At the binary-encounter-Bethe (BEB) theory on Hartree-Fock orbitals with an ωB97M-V threshold level, gaseous HfCl2(OEt) (name: dichloro(ethoxo)hafnium) (remark: not checked against measurements; Hartree-Fock's electronic state may differ from DFT's) shows a σ_ion (total, electron impact, 8 eV) of 0.110 Å², a σ_ion (total, electron impact, 10 eV) of 0.436 Å², a σ_ion (total, electron impact, 12 eV) of 0.714 Å², a σ_ion (total, electron impact, 15 eV) of 2.30 Å², a σ_ion (total, electron impact, 20 eV) of 6.11 Å² and a σ_ion (total, electron impact, 30 eV) of 11.4 Å².
According to HSE06 ΔSCF on r2SCAN+rVV10 geometries, an Al atom (bonded to 3 Cl, and to O of the surface) of intact adsorbed AlCl3 on amorphous HfO2 surface at a coverage of 6.7 OH per nm² (adsorbed at a surface density of 0.84 × 10¹⁴ per cm²) (remark: not checked against measurements; one small patch, and a learned potential made the glass; a bond of the surface opens) has an Al 2p3/2 BE shift from Al with 3 bonded Cl neighbors in AlCl3 vapor of -3.14 eV.
At the HSE06 on r2SCAN geometries level, an O atom (bonded to 2 In and 1 Zn; 3.01 Å from the defect) at an O vacancy holding one H (charge +1; as H on metal; the missing O was bonded to 3 In and 1 Zn; nearest metals Zn at 1.8 Å, In at 2.2 Å, In at 2.4 Å, In at 2.6 Å and In at 3.2 Å) in amorphous multicomponent oxide with In, Ga and Zn cations in a mole ratio of 2:1:2 (remark: such values missed their lab check; a learned potential made the glass) shows a C_Q(¹⁷O) of 4.33 MHz.
At the RPBE//rev-vdW-DF2 level, CH3C(C)CH* dissociation to CH3CC* + CH* on Al3Ti(110)-Al shows an activation energy (Ea) relative to the adsorbed reactant state of 1.57 eV.
According to PBE0-D3(BJ), the gas-phase reaction GaMe2Cl + HF → GaMeFCl + CH4 (remark: not checked against measurements; the barrier from the reactants' complex may be much higher) has a ΔH^‡ at 298 K for one step, referenced to isolated reactants of 29.8 kJ mol⁻¹ and a S(TS) − ΣS(separated reactants) at 298 K and 1 bar, one step of -137 J/(mol K).
At the r2SCAN ΔSCF on HSE06 geometries level, an In atom (bonded to 4 O at 2.02 to 2.06 Å; 3.6 Å from the defect's centre; 2.7 Å into the amorphous In2O3 from the interface) at an O vacancy with added 2 H (charge +4; 0.3 Å into the amorphous In2O3 from the interface) in a stack of bilayer of a-HfO2 on top of a-In2O3 (remark: atoms' shifts narrowly missed their lab check; one small model of the interface; includes a wider rearrangement of the stack; atoms move off their sites; the passivant doesn't stay bonded at the defect) shows an In 3d core-electron binding energy shift (ΔCEBE), zeroed at the interior average of the amorphous In2O3 film without the defect of 0.43 eV.
According to HSE06, Si-for-Ga substitution with extra H near the interface of a-SiO2 capping a-InGaZnO4 (model 2) (4.2 Å into the a-InGaZnO4 from interface 1) (remark: one site in one model; not checked against measurements) has an energy change on passivation, atoms exchanged with H2 molecules, Fermi level at midgap of amorphous InGaZnO4 (negative if exothermic) of -1.45 eV.
At the rev-vdW-DF2 level, the reaction CCO* → CO* + C* on Ir(111) precovered with 3.9 CO per nm² (slab area 1.03 × 10⁻¹⁴ cm² per cell) shows a C–C distance at the transition state (breaking bond) of 1.86 angstrom, a modulus of the imaginary harmonic frequency of the transition structure on a rigid slab of 440 cm-1, a total net Bader charge of the adsorbed species in the TS geometry of -0.48 e and a ZPVE correction to the forward barrier height of -0.06 eV.
At the harmonic transition-state theory on RPBE//rev-vdW-DF2 level, the reaction Ru(PhEt)(chd)* → Ru(cyclo[CH2CHCHCHCHCH])(PhEt)* + H* on Ru(0001) precovered with 3.8 NH per nm² (1.59 nm² cell, PhEt: ethylbenzene, chd: 1,3-cyclohexadiene) (remark: may be too fast, as any rise to the separated fragments isn't counted; the reactant is unbound in this method, so this means little) shows a 200 °C forward rate constant, log10(k/s⁻¹) of 7.9, a 300 °C forward rate constant, log10(k/s⁻¹) of 8.8 and a 400 °C forward rate constant, log10(k/s⁻¹) of 9.4.
At the LAK on r2SCAN geometries level, a Zn atom (neighbours O at 1.92, 1.96 and 1.98 Å; H at 1.62 Å; nearest metal Zn at 2.74 Å; 1.62 Å from the defect) at interstitial H (charge -1; as H on metal; nearest metals Zn at 1.6 Å, Zn at 1.7 Å, Ga at 3.7 Å, In at 3.8 Å and Zn at 3.9 Å) in low-density a-InGaZnO4 (ρ = 4.75 g/cm³) (remark: such values missed their lab check; a learned potential made the glass; usually not the lowest form at this charge; includes a lasting rearrangement of the glass) shows a ⁶⁷Zn quadrupole coupling constant (C_Q) of -13.7 MHz and an electric field gradient asymmetry parameter of 0.56.
At the RPBE//r2SCAN+rVV10 level, the reaction O-H* + O-Ru(C5H5)* → (O)2Ru* + CpH (later ligand exchange; following O-H* + RuCp2 → O-Ru(C5H5)* + CpH; the grafted Ru is bonded to one O and one OH of the surface) on OH-terminated amorphous SiO2 (4.1 OH/nm²) (slab model with a 1.45 nm² lateral cell) (remark: r2SCAN+rVV10 missed its lab check on barriers; a spin crossing wasn't calculated; may be largely strain; one patch of a glass that a learned potential made) shows a forward reaction barrier, Ea,fwd of 1.23 eV, an Eb,rev referenced to the adsorbed products of 0.27 eV and a ΔE‡_overall, largest rise from any state to a subsequent one, desorption step included of 2.95 eV.
At the HSE06 + Boltzmann transport with a constant mean free path level, YRh3Si2 (yttrium rhodium silicide) (space group P6/mmm, #191) (DFT-r2SCAN optimised crystal structure) (remark: the same calculation in r2SCAN missed its lab check; so anisotropic that a polycrystal's value can lie far from the mean) shows an apparent carrier concentration from the magnitude of the mean Hall coefficient at 295 K of 1.65 ×10²² cm⁻³ and a Hall mobility μH at 295 K per nanometer of mean free path of 2.32 cm²/Vs.
At the PBEsol on rescaled r2SCAN geometries level, a free-standing [001] nanowire (d = 1.28 nm) of WSi2 (tungsten silicide) (space group I4/mmm, #139) (75-atom W25Si50 repeat unit) shows a density of states at the Fermi level of 0.440 states/(eV atom).
At the r2SCAN-D4//ωB97X-D3(BJ) level, gaseous Ru(Me-amd) (name: (N,N'-dimethylacetamidinato)ruthenium) (remark: not checked against measurements; a ground state's spin is unsure) shows an adiabatic ionisation potential (AIP) of 5.57 eV, a vertical electron affinity (VEA) of 0.62 eV and an electron affinity (adiabatic) of 0.72 eV.
According to PBEsol on r2SCAN geometries, the recoil ejection of Cl from the surface of Si(111) with a monolayer of Cl in on-top sites (one per top-layer Si) (kick 25° from the outward normal at a random open azimuth to the Cl atom, which has 1 Cl-Si bond to the surface and is outermost, 1.15 nm² cell at 0 K) (remark: the same calculation in r2SCAN missed its lab check on differences between elements' cohesive energies) has an energy cost of removing a neutral chlorine atom with all atomic positions fixed of 4.29 eV.
According to LAK on r2SCAN geometries, an O atom (bonded to 3 In; 3.41 Å from the defect) at an O vacancy (charge +2; the missing O was bonded to 3 In and 1 Ga; nearest metals Ga at 2.1 Å, In at 2.2 Å, In at 2.6 Å, In at 2.6 Å and Ga at 3.3 Å) in amorphous In-Ga oxide (In:Ga = 2:1) (remark: such values missed their lab check; a learned potential made the glass) has a C_Q(¹⁷O) of 5.10 MHz.